Simulation summary

Cs3Pb2US6 (C2/m) was studied in r2SCAN+rVV10, where its splitting between the top valence band and the next same-spin band equals 0.11 eV and its splitting between the highest spin-up and highest spin-down valence states equals 0.14 eV.
Within r2SCAN+rVV10, monoclinic K2InPuCl8 (potassium indium plutonium chloride) (P2/m) is found to have a splitting between the top valence band and the next same-spin band of 0.09 eV and a splitting between the highest spin-up and highest spin-down valence states of 2.07 eV.
Within r2SCAN, K3Cd2PuO6 (C2/m) is found to have a splitting between the top valence band and the next same-spin band of 0.03 eV.
tetragonal Cs2RbVOF5 (I4mm) was studied in r2SCAN+U, where its splitting between the top valence band and the next same-spin band equals 2.28 eV and its splitting between the highest spin-up and highest spin-down valence states equals 2.44 eV.
Na2CeBiS4 (P2/m) was studied in r2SCAN, where its splitting between the top valence band and the next same-spin band equals 1.59 eV and its splitting between the highest spin-up and highest spin-down valence states equals 1.60 eV.
Within r2SCAN, tetragonal LiCmSe2 (I4_1/amd) is found to have a splitting between the top valence band and the next same-spin band of 0.00 eV.
Within r2SCAN+U, tetragonal Ba5Sm8Mn4O21 (barium samarium manganese oxide) (I4/m) is found to have a splitting between the top valence band and the next same-spin band of 0.00 eV.
triclinic Sr3V2O6 (strontium vanadium oxide) (P-1) was studied in r2SCAN+U, where its splitting between the top valence band and the next same-spin band equals 0.04 eV.
rhombohedral K3MnSc3Se8 (potassium manganese scandium selenide) (R-3m) was studied in r2SCAN+rVV10, where its splitting between the top valence band and the next same-spin band equals 0.00 eV.
triclinic C9H20ClO3PV (P-1) was studied in r2SCAN+rVV10, where its splitting between the top valence band and the next same-spin band equals 0.04 eV and its splitting between the highest spin-up and highest spin-down valence states equals 1.70 eV.
Within r2SCAN, monoclinic Li2Cu2TeO6 (C2/m) is found to have a splitting between the top valence band and the next same-spin band of 0.01 eV.
tetragonal Ba4Np3S10 (barium neptunium sulfide) (I4/mmm) was studied in r2SCAN+rVV10, where its splitting between the top valence band and the next same-spin band equals 0.00 eV.
rhombohedral AgCrS2 (silver chromium sulfide) (R-3m) was studied in r2SCAN, where its splitting between the top valence band and the next same-spin band equals 0.00 eV.
Within r2SCAN+U, trigonal FeGa2F9 (iron gallium fluoride) (P-3m1) is found to have a splitting between the top valence band and the next same-spin band of 0.21 eV.
monoclinic Tl2CdPuSe4 (thallium cadmium plutonium selenide) (P2/m) was studied in r2SCAN+rVV10, where its splitting between the top valence band and the next same-spin band equals 0.34 eV.
Within r2SCAN+U, monoclinic Sr2MnTeO6 (P2_1/c) is found to have a splitting between the top valence band and the next same-spin band of 0.62 eV.
Within r2SCAN+U, ScCrV2O6 (P1) is found to have a splitting between the top valence band and the next same-spin band of 0.06 eV.
Within r2SCAN+U, triclinic BiMn(BO3)2 (P-1) is found to have a splitting between the top valence band and the next same-spin band of 0.87 eV.
Within r2SCAN+U, rhombohedral NiTeF6 (R-3) is found to have a splitting between the top valence band and the next same-spin band of 0.15 eV.
Within r2SCAN+U, triclinic RbV2MoO8 (rubidium vanadium molybdenum oxide) (P-1) is found to have a splitting between the top valence band and the next same-spin band of 1.30 eV.
Within r2SCAN+rVV10, monoclinic NaTlRuBr6 (sodium thallium ruthenium bromide) (C2) is found to have a splitting between the top valence band and the next same-spin band of 0.23 eV.
monoclinic Li2Pb3USe6 (lithium lead uranium selenide) (C2/m) was studied in r2SCAN+rVV10, where its splitting between the top valence band and the next same-spin band equals 0.19 eV.
rhombohedral NaNpI6 (sodium neptunium iodide) (R-3) was studied in r2SCAN+rVV10, where its splitting between the top valence band and the next same-spin band equals 0.00 eV.
Within r2SCAN+rVV10, rhombohedral Rb4CeDy3S8 (rubidium cerium dysprosium sulfide) (R-3m) is found to have a splitting between the top valence band and the next same-spin band of 2.02 eV and a splitting between the highest spin-up and highest spin-down valence states of 1.99 eV.